DFT results

Task: estimate the PBEsol result for In4NP2As (R3m) (8 GPa).
Answer: lowest Γ-point phonon frequency excluding acoustic modes (imaginary reported as negative) 23.99 1/cm

Q: What does r2SCAN give for Al3P2As (C222)?
A: The lowest Γ-point phonon frequency excluding acoustic modes (imaginary reported as negative) is 112.7 1/cm, the average κL at room temperature is 45.96 W/m-K and the orientation-averaged phonon thermal conductivity at room temperature for isotopically pure material is 45.96 W/m-K.

Q: What does AM05 give for Sc2ZnIn (Fm-3m)?
A: The lowest Γ-point phonon frequency excluding acoustic modes (imaginary reported as negative) is 128.1 1/cm.

Task: estimate the r2SCAN result for Pd3Ge (Pm-3m).
Answer: lowest Γ-point phonon frequency excluding acoustic modes (imaginary reported as negative) 49.83 1/cm

Q: What does rev-vdW-DF2 give for CuHg2AlS4 (I-4) (remark: doubtful: the result may have an error that comes from the set-up or the analysis)?
A: The lowest Γ-point phonon frequency excluding acoustic modes (imaginary reported as negative) is 17.30 1/cm.

Q: What does r2SCAN give for In3PSb2 (Imm2)?
A: The lowest Γ-point phonon frequency excluding acoustic modes (imaginary reported as negative) is 43.28 1/cm, the average κL at room temperature is 12.29 W/m-K and the orientation-averaged phonon thermal conductivity at room temperature for isotopically pure material is 12.35 W/m-K.

Q: What does rVV10 give for GdHAt2 (P6_3/mmc) (in the LuHAt2 lattice)?
A: The lowest Γ-point phonon frequency excluding acoustic modes (imaginary reported as negative) is 14.80 1/cm.

Q: What does PBEsol give for TiMo2 (Cmmm)?
A: The lowest Γ-point phonon frequency excluding acoustic modes (imaginary reported as negative) is 136.6 1/cm.

Q: What does r2SCAN give for CuPt-ordered Ga0.5Al0.5As?
A: The lowest Γ-point phonon frequency excluding acoustic modes (imaginary reported as negative) is 70.81 1/cm, the average κL at room temperature is 42.90 W/m-K, the lattice thermal conductivity perpendicular to the c axis at room temperature is 45.07 W/m-K, the phonon thermal conductivity along the c-axis at room temperature is 38.58 W/m-K and the orientation-averaged phonon thermal conductivity at room temperature for isotopically pure material is 43.73 W/m-K.
As measured, Ga0.5Al0.5As (alloy, F-43m) has a thermal conductivity of 11 W/(m K) (alloy).

Task: estimate the r2SCAN result for SrCa2Tl2As4 (C2/m) (in the SrCa2In2As4 lattice).
Answer: lowest Γ-point phonon frequency excluding acoustic modes (imaginary reported as negative) 42.33 1/cm

Q: What does LDA give for ordered Sn0.375Ge0.625 (Pmm2)?
A: The lowest Γ-point phonon frequency excluding acoustic modes (imaginary reported as negative) is 48.50 1/cm.

Task: estimate the HSE06+D3(BJ) result for Sr2SnI6 (C2/m).
Answer: lowest Γ-point phonon frequency excluding acoustic modes (imaginary reported as negative) 17.83 1/cm

Q: What does PET-OMat-S+D3(BJ) (machine-learned potential) give for Ba3PtO4 (I4/mmm) (+1% biaxial strain in the (001) plane, other dimensions held)?
A: The lowest Γ-point phonon frequency excluding acoustic modes (imaginary reported as negative) is 45.05 1/cm.

Task: estimate the r2SCAN result for CdBi4Sb4Se (R3m) (in the CdIn4Sb4Se lattice).
Answer: lowest Γ-point phonon frequency excluding acoustic modes (imaginary reported as negative) -35.34 1/cm

Task: estimate the PBEsol result for Hf7Ir (I4/mmm).
Answer: lowest Γ-point phonon frequency excluding acoustic modes (imaginary reported as negative) 60.57 1/cm

Task: estimate the r2SCAN+rVV10 result for Zr3SSeTe4 (P3m1) ((0001) in-plane biaxial strain of -2%).
Answer: lowest Γ-point phonon frequency excluding acoustic modes (imaginary reported as negative) 19.50 1/cm

Q: What does r2SCAN+D3(BJ) give for WVS3Se (P3m1)?
A: The lowest Γ-point phonon frequency excluding acoustic modes (imaginary reported as negative) is 30.63 1/cm.

Task: estimate the PBEsol result for HgZnSSe (R3m) ((0001) in-plane biaxial strain of -1.5%).
Answer: lowest Γ-point phonon frequency excluding acoustic modes (imaginary reported as negative) 20.76 1/cm

Task: estimate the r2SCAN result for BaSr2TiSn2O9 (P3m1).
Answer: lowest Γ-point phonon frequency excluding acoustic modes (imaginary reported as negative) -73.81 1/cm

Q: What does PBEsol give for Hf3Pb (Pm-3m)?
A: The lowest Γ-point phonon frequency excluding acoustic modes (imaginary reported as negative) is 101.8 1/cm.

Q: What does PBEsol give for Zr2Si3C5 (Imm2)?
A: The lowest Γ-point phonon frequency excluding acoustic modes (imaginary reported as negative) is 124.5 1/cm.

Task: estimate the PBEsol result for CuAuO2 (R-3m).
Answer: lowest Γ-point phonon frequency excluding acoustic modes (imaginary reported as negative) 119.0 1/cm

Task: estimate the PBEsol result for Na2SrGeBr6 (R3) (on the lattice of Na2SrSnBr6).
Answer: lowest Γ-point phonon frequency excluding acoustic modes (imaginary reported as negative) 45.75 1/cm

Q: What does PBEsol give for InGa2AlO6 (R-3)?
A: The lowest Γ-point phonon frequency excluding acoustic modes (imaginary reported as negative) is 112.9 1/cm, the average ε∞ is 4.088, the average κL at room temperature is 7.472 W/m-K, the lattice thermal conductivity perpendicular to the c axis at room temperature is 7.899 W/m-K, the orientation-averaged phonon thermal conductivity at room temperature for isotopically pure material is 7.486 W/m-K and the mean long-wavelength refractive index is 2.022.